DFT results

compound, space group, case, theory, remark, result
SiH2Cl2(ads) → SiH2Cl(ads) + Cl(ads) on the Rh(100) surface, -, -, harmonic transition-state theory on rev-vdW-DF2, this method missed its lab check on barriers; it probably has a faster way to split; no saddle was found on the path; a reactant or product has no intact minimum; further bonds break past the saddle, log10 of the reactive sticking coefficient at 300 °C 0.0
"CF2 on GaN(10-10) with OH on all top Ga sites and H on all top N sites, one per site", -, "coverage 1.01 per nm², intact", r2SCAN+rVV10, "at best metastable, as a reacted form is lower in r2SCAN+rVV10; a bond of the surface opens", adsorption-induced deformation energy of the surface 2.76 eV; E_def(adsorbate) 0.29 eV; E_int between the deformed adsorbate and surface -4.22 eV; change in nonlocal dispersion energy on adsorption -0.26 eV; zero-point energy change upon adsorption (ΔZPE) 0.12 eV; highest harmonic vibrational frequency of the adsorbate 1209 cm^-1
a-InGaZnO (In:Ga:Zn = 1:2:1), -, "O atom (neighbours Ga at 1.79 Å (which has 4 O), In at 2.03 Å (4 O), Zn at 2.12 Å (4 O); 2.84 Å from the defect) at interstitial H (charge -1; as H on metal; nearest metals Ga at 1.7 Å, In at 2.1 Å, Zn at 3.5 Å, Ga at 3.6 Å and Ga at 3.8 Å)", HSE06 ΔSCF on r2SCAN geometries, "not checked against measurements; a learned potential made the glass; usually not the lowest form at this charge; includes a lasting rearrangement of the glass; without the cell's charged background, about 0.2 eV higher per unit of positive charge", oxygen 1s core-level binding energy minus its mean value in the film without defects -0.42 eV
zinc blende gallium phosphide, #216, "Zn–O complex (Zn_Ga–O_P), charge -1, spin 1/2, about Cs symmetry, nucleus: Zn with 1 O at 2.12 Å and 3 P at 2.38 to 2.40 Å, part of the defect, 3.61 Å from the atom with the most spin", r2SCAN on HSE06 geometries, this charge is never the stable one, zinc-67 nuclear quadrupole coupling constant (NQCC) 10.4 MHz; atomic spin population (Voronoi partitioning) 0.019 electrons
a-InGaZnO (In:Ga:Zn = 5:1:6), -, "In atom (neighbours O at 2.04, 2.08, 2.12, 2.25 and 2.25 Å; nearest metal Zn at 3.03 Å; 4.82 Å from the defect) at an O vacancy holding one H (charge 0; as H on metal; the missing O was bonded to 2 In and 2 Zn; nearest metals In at 1.6 Å, In at 2.1 Å, Zn at 2.3 Å, Zn at 3.1 Å and Zn at 3.5 Å)", DFT (r2SCAN), not checked against measurements; a learned potential made the glass; it may ionize in a larger cell; this method's Ga and In couplings were 30 to 70% too small in two measured radicals; the isotropic part lacks core polarization; this form is never the stable one in HSE06, A_iso(¹¹⁵In) 83.0 MHz; principal value of A(¹¹⁵In) with the smallest magnitude 81.1 MHz; ¹¹⁵In HFCC (intermediate-magnitude principal component) 81.1 MHz; largest-magnitude eigenvalue of the In-115 hyperfine matrix 86.9 MHz
zincblende ZnS(110) surface with one H2S adsorbed per surface Zn atom and 1/3 of the molecules dissociated to SH + H, -, "band of the S-H stretch of hydrogen-bonded SH2 bonded to Zn (the lower in wavenumber of 2 such; one mode per cell), 1.2 nm² cell", rev-vdW-DF2, -, harm. freq. 2020 cm^-1
aqueous-phase HF attack that cleaves the Sn–O bond of the Sn-silicate model cluster SnF3-OSi(OH)3, -, "3 further explicit waters, etchant at 1 mol/L, a path on which the metal first binds the new group", ωB97M-V/C-PCM//B3LYP-D4, "this method missed its lab check; includes the metal's uptake of water; the metal may hold too few waters; forms with a further bridge, which can be much lower, were left out", "ΔG of the reactant complex vs. separated reactants (25 °C) -109.8 kJ mol⁻¹; Gibbs free energy of the first transition state (Sn-F bond formation) relative to the separated reactants at 25 °C -72.4 kJ mol⁻¹; Gibbs energy change at 25 °C from the separated reactants to the first intermediate (bond uncleaved, metal bearing a new group other than water) -125.3 kJ mol⁻¹; ΔG(separated reactants → TS2) at 25 °C (H transfer) -117.9 kJ mol⁻¹; Gibbs energy of the 2nd intermediate with respect to the infinitely separated reactants at 25 °C (bond retained, new group other than water coordinated to the metal) -127.4 kJ mol⁻¹; free energy of the third transition state (Sn-O bond breaking) with respect to the isolated reactants at 25 °C -81.9 kJ mol⁻¹"
(0001)-oriented β-Si3N4 with surface concentrations of 6.0 × 10¹⁴ NH2/cm² and 6.0 × 10¹⁴ NH/cm², -, "N atom (in H5N2Si; bonded to H, N and Si; accepting an H bond from N) of the adsorbed product of the step N-SiH2Cl* + N2H4 → N-SiH2(NHNH2)* + HCl (earlier: SiH2Cl2 binds at N-H and loses Cl as HCl), coverage 0.67 per nm²", HSE06 ΔSCF on r2SCAN+rVV10 geometries, "its lab check passed, but had no case like this; the product may have lower forms", "N 1s binding energy (referenced to the vacuum level of the adsorbate-free surface, calibrated to one measured line) 403.51 eV; N 1s binding energy shift relative to the substrate peak 3.08 eV"
the reaction Ru(PhEt)(chd)* → Ru(chd)* + PhEt* on Ru(10-15) precovered with 5.9 O per nm², -, "1.69 nm² cell, PhEt: ethylbenzene, chd: 1,3-cyclohexadiene", optB88-vdW//rev-vdW-DF2, "the same calculation in rev-vdW-DF2 missed its lab check on clean surfaces' barriers; the layer rearranges into a higher form than its reference, and a lower one may exist; the search may have missed a lower arrangement of the layer; the clean surface's value is doubtful; the top lies below the separated reactants or products", "change in transition-state energy from the clean surface, with both energies relative to the gas 1.87 eV"
N vacancy plus H close to the interface between SiO2 and a polar face of Al0.25Ga0.75N, -, "1.3 Å into the Al0.25Ga0.75N from interface 1, the metal face, (0001), of Al0.25Ga0.75N against SiO2", HISS, one site in one model; shallow levels aren't counted; the passivant doesn't stay bonded at the defect; includes a wider rearrangement of the stack; the defect moves or rebonds away from this site; its depth differs with its charge, lowest-energy charge state with the Fermi level at the Al0.25Ga0.75N valence band edge 4 e
the gas-phase reaction Ru(dmbd)(CO)2 + C6H5OH → RuH(OC6H5)(dmbd)(CO)2, -, "second reactant: a molecular model of a phenolic hydroxyl; surface modeled: an oxidised carbon mask, or a resist; dmbd: 2,3-dimethylbutadiene", ωB97X-D3(BJ), -, ΔS of reaction at 1 bar and 298 K -194.9 J/(mol K); ΔZPE of reaction -1.4 kJ mol⁻¹
surface-fluorinated (-111)-oriented monoclinic HfO2 (fluorine areal density 18.3 nm⁻²), -, "surface Hf atom (bonded to 3 O and 4 F, and to N of the adsorbate; 2.2 Å below the adsorbate-free surface's top heavy atom) beside intact adsorbed N2H4, coverage 0.76 per nm²", HSE06 ΔSCF on r2SCAN+rVV10 geometries, "its lab check passed, but had no case like this; the surface is metastable, as it has a lower form; a bond of the surface opens; less sure for a transition metal in a compound", Hf 4f7/2 binding energy shift relative to the substrate peak 0.91 eV